loss of O⁻ from TaO(NH2) on gas-phase electron attachment to leave neutral Ta(NH2) by PBE0-D3(BJ)//ωB97X-D3(BJ) (remark: not checked against measurements) => thermodynamic threshold (T = 0 K) 6.54 eV